At the PBE0 level, KIBr6 [P-1] shows a calculated largest spacing between adjacent energy levels near the Fermi level of 3.472 eV and a calculated energy separation between the highest filled and lowest empty states of 3.472 eV.

According to GGA-PBEsol, neutral interstitial nickel in NaNiO6I [P312] (27-atom cell, from the pure elements) has an energy of formation of -0.30 eV.

At the vdW-DF3-opt2 level, the (110) facet of KAlTi2O6 [C2/c] (13.5 Å film) shows an EA of 2.19 eV.

At the PET-OMat-S (machine-learned potential) level, a tantalum dopant on a molybdenum site in MoP2 [Cmc2_1] (1 in 12) shows a substitution energy E_sub of -0.16 eV.

According to r²SCAN, Ge3Si2C [P3m1] has an electronic density of states near the Fermi level (within about 0.2 eV) of 0.090 states/eV per atom.

At the HSE level, a (001) film of Pd2Ni (about 12 Å thick ({110} on the underlying cubic axes), with Rh for the outermost Pd) shows a magnetic moment of 0.80 μ_B/atom.

At the GGA-PBEsol level, the neutral arsenic vacancy (site 1 of 3) in Ga3PAs2 [C222] (24-atom cell, from the pure elements) shows an energy of formation of 3.04 eV.

According to MACE-MPA-0 (machine-learned potential), neutral interstitial germanium in Ge7SSe5Te [Cm] (42-atom cell, from the pure elements) has an energy of formation of 0.91 eV.

According to HISS, the (100) facet of ordered Mg0.4Cd0.2Zn0.4Se [Imm2] (6.2 Å film) (remark: doubtful: it includes the strain energy of another functional's geometry) has a surface formation energy of 0.47 J m⁻².

According to LDA, a sheet of ordered InSbS1.5Te1.5 [Pm] (1 layer) has an electronic density of states near the Fermi level (within about 0.2 eV) of 0.307 states/eV per atom.

At the r2SCAN+rVV10 level, Lu2MoO6 [I-42m] shows an electron effective mass m* of 2.58 m0.

According to PET-MAD-S 1.6 (machine-learned potential), ordered Sn0.5Ge0.5C4 [Cm] has an enthalpy of formation of 0.97 eV per atom.

Measurements on Cu3VS4 (P-43m) find a density of 3.86 g/cm³ (sulvanite) and a = 5.38 Å (H2_4, diffraction). According to r²SCAN, sulvanite (Cu3VS4) has a density of 3.954 g cm⁻³, an average nearest-neighbour interatomic distance of 2.236 Å, an a-axis lattice constant of 5.376 Å and an average distance between S and its 4 nearest neighbours of 2.268 Å.

According to GGA-PBEsol, the neutral nitrogen vacancy in TiTaAlN [P-6m2] (32-atom cell) has an electronic density of states near the Fermi level (within about 0.4 eV) of 0.448 states/eV per atom.

At the r2SCAN+rVV10 level, TaCo [P6_3/mmc] shows a volume per atom of 13.7 Å3/atom.

According to GGA-PBEsol, Al4GaN3As2 [P1] has a volume per atom of 14.5 Å3/atom.